Calculated properties

Task: estimate the PET-OMat-S (machine-learned potential) result for CuAg (P4/mmm) (-2.25% uniaxial strain along [110], other dimensions held).
Answer: strain energy E_s 3.490 meV atom⁻¹ and uniaxial tensile stress (negative in compression) -3.413 GPa

Task: estimate the r2SCAN+D3(BJ) result for C18H12CuS12 (P-1) (+1.5% biaxial strain in the (010) plane).
Answer: N(E) within ~0.4 eV of E_F 0.135 states/eV per atom, strain energy E_s 0.597 meV atom⁻¹ and avg. in-plane stress (+ = tension) 0.520 GPa